First-principles data

When the (40-1) surface of LiMn3O6 [C2/c] is calculated with DFT (r2SCAN), the specific surface energy is 1.0 J/m^2.
When VSr₂Cl₆ [C2/m] is calculated with r²SCAN+U+rVV10 (remark: without scattering by spins), the r2SCAN+U phonon thermal conductivity in the a direction at 300 K from Boltzmann transport theory is 2.32 W/(m K), the κ_lat,b (300 K, BTE, r²SCAN+U) is 3.79 W/(m K), the κph ∥ c (300 K, BTE, r2SCAN with Hubbard U) is 2.10 W/(m K), the average κL at 300 K without isotope scattering (r2SCAN+U, phonon BTE) is 2.75 W/(m K) and the highest directional κL at 300 K (vdW-corrected r²SCAN+U) is 3.8 W/(m K).
When SnNiO₃ [R3̄] is calculated with r²SCAN+U with independent particles and r²SCAN+U's gap, at long wavelengths, the long-wavelength birefringence in the independent-particle approximation is 0.026 and the static refractive index in the independent-particle approximation is 2.10.
When Fe17O18 [P-1] is calculated with r²SCAN+U, the atomic volume is 10 Å^3/atom.
When W₂NbC₂ [R3̄m] is calculated with Ziman's formula (on r²SCAN's electron-phonon coupling, with PBEsol's spin-orbit correction), the d ln ρe-ph/dT at T = 300 K (r2SCAN, SOC-corrected where applicable) is 0.387 % per K.
We ran hybrid DFT (HSE06) on NaLa(SO4)2 [P-1] and found that its theoretical minimum direct band gap is 7.62 eV.
We ran r²SCAN+rVV10 on CdMg₂S₃ [Fdd2] and found that its formation enthalpy is -1.4 eV per atom.
We ran r²SCAN+rVV10 on SnBeSb₂ [I4̄2d] and found that its atomic volume is 28 Å^3/atom.
When A15 Mo₃Si [Pm3̄n] is calculated with DFT (r2SCAN), the bulk modulus is 265 GPa.
When SnHf₃O₈ [P1] (temperature: 300) is calculated with DFT (r2SCAN), the r2SCAN-BTE phonon thermal conductivity at 300 K, maximised over all directions is 7.35 W/(m K), the r2SCAN-BTE orientationally averaged lattice thermal conductivity at 300 K in the isotopically pure limit is 6.82 W/(m K), the four-phonon (4ph) share of scattering among the phonons responsible for heat transport at 300 K from the Peierls–Boltzmann equation in r2SCAN is 3.8 %, the mean free path above which phonons carry half of the heat at 300 K (Boltzmann transport, r²SCAN) is 44.3 nm, the lattice thermal conductivity along the a axis at 300 K from the Boltzmann transport equation with r2SCAN is 7.31 W/(m K) and the lattice thermal conductivity along the b axis at 300 K (BTE, r2SCAN) is 7.18 W/(m K).
We ran Boltzmann equation in the hybrid HSE06 on Gd₂SrSe₄ [I4̄2d] (remark: without scattering by spins) and found that its lattice thermal conductivity anisotropy ratio κ_max/κ_min at 300 K (BTE, HSE06) is 1.09, its smallest principal value of the lattice thermal conductivity tensor at 300 K (HSE06) is 0.82 W/(m K) and its average κL at 300 K (HSE06, BTE) is 0.86 W/(m K).
We ran DFT (r2SCAN) on CaFeF5 [P21/c] and found that its shear modulus μ is 29 GPa and its modulus of elasticity is 74 GPa.
When cubic Laves phase Al₂La is calculated with r²SCAN, at 300 K with vibrations, the equilibrium volume at 300 K (r2SCAN + phonons) is 22.69 Å^3/atom.
When Pd₂CaAs [Pnma] is calculated with r²SCAN, from the Fermi surface, the average unscreened plasma frequency is 2.53 eV.
When SrGe₄O₉ [C2] is calculated with DFT (r2SCAN), the net magnetization is 0.0 Bohr magnetons per atom.
We ran DFT (r2SCAN) on TiTa3 [Fm-3m] and found that its bulk modulus is 169 GPa.
We ran r²SCAN+rVV10 on MoNb₅ [P4/mmm] and found that its ratio of the second-largest to the largest principal plasma energy is 1, its planar-surface αs is 31 %, its visible light transmittance of a film 200 nm thick is 0.00 %, its localised surface plasmon Q factor (−ε1/ε2) for 555 nm light is 0.06, its reflectance R at λ = 555 nm is 57 % and its polarization-dependent reflectance difference (555 nm) is 1 points.
When Ag₄SO₄Te [P2₁3] is calculated with DFT (r2SCAN), the bulk modulus is 44 GPa.
When ferroelectric LiTaO3 [R3c] is calculated with r²SCAN with the gap of HSE06, with independent particles, the extinction coefficient κ of the film at a wavelength of 193 nm is 1.32 and the film refractive index at 193 nm is 2.91.
We ran DFT (r2SCAN) on B2 ZnDy and found that its density ρ is 8.50 g/cc, its formation energy with respect to competing phases is -23 meV atom⁻¹ and its D(EF) is 1.06 per eV per atom.
When wurtzite LiCl is calculated with Kwant, on bands from HSE06 with spin-orbit coupling (remark: or more), the tunneling resistance-area product (RA) at zero bias is 5 log₁₀ of Ω cm².
We ran DFT (r2SCAN) on the (103) surface of LaNi2In2 [P4/nmm] (no spin) and found that its work function φ is 3.8 eV.
We ran DFT (r2SCAN) on LaPd6Cu6 [Immm] and found that its density ρ is 10.14 g/cc, its formation energy with respect to competing phases is 0 meV atom⁻¹, its E_coh is 4.33 eV per atom and its D(EF) is 0.30 per eV per atom.
We ran hybrid DFT (HSE06) on InGeSe₃ [P3̄1m] and found that its theoretical minimum direct band gap is 1.84 eV and its theoretical Eg^SOC is 1.38 eV.
We ran r²SCAN+rVV10 on the (011̄8) face of ordered Hg₀.₅Zn₀.₅Se₀.₅S₀.₅ [R3m] and found that its specific surface energy is 0.5 J/m^2.
We ran DFT (r2SCAN) on BiNd₃O₆ [R3̄] (remark: 4f moments left out) and found that its net magnetization is 0.0 Bohr magnetons per atom.
When CaLaPt8B2 [P6/mmm] is calculated with Eliashberg theory (on r²SCAN's linear response, with PBEsol's spin-orbit correction), the electronic heat capacity coefficient calculated with r2SCAN, after any correction for spin-orbit interaction is 12.55 mJ/(mol K²), the anisotropic Eliashberg Tc with the r2SCAN functional (incl. SOC correction, if any) is 0.2 K, the electron-phonon mass enhancement parameter λ at the r2SCAN level, after any spin-orbit coupling correction is 0.35, the Tc (iso. Eliashberg, r2SCAN, incl. any SOC correction) is 0.0 K, the λ⟨ω²⟩ is 151.3 meV² and the logarithmic average phonon frequency ω_log in r2SCAN, including any spin-orbit correction is 10.7 meV.
We ran r²SCAN+U on Mo₃La₂O₁₂ [C2/c] (temperature: 900, carriers: electrons, doping: 19) and found that its AMSET peak σS² along the most favourable axis divided by σS² along the least favourable axis at equal n-type doping and 900 K is 2.6, its peak n-type ZT at 900 K with an assumed lattice thermal conductivity is 0.04, its electron DP constant is 0.9 eV, its ε∞ (AMSET input) is 3.8 and its zero-frequency dielectric constant ε(0) given to AMSET is 12.1.
When ScRuGe [P-62m] is calculated with DFT (r2SCAN), the avg. imaginary dielectric constant from band-to-band transitions (800–2500 nm) is 18.6, the average 700–1350 nm optical absorption per particle volume for a small spherical nanoparticle in water is 3.17 μm² per μm³ and the average 400–700 nm optical absorption per particle volume for a small spherical nanoparticle in water is 11.2 μm² per μm³.
When V₂NiO₆ [P2₁/c] is calculated with r²SCAN+U, the net magnetization is 0.0 Bohr magnetons per atom.
When Sb₃AsTe₆ [R3m] is calculated with r²SCAN+D4, the density ρ is 6.28 g/cc and the formation energy with respect to competing phases is 8 meV atom⁻¹.
We ran DFT (r2SCAN) on the (100) face of InY₃O₆ [Pnnm] and found that its specific surface energy is 1.1 J/m^2.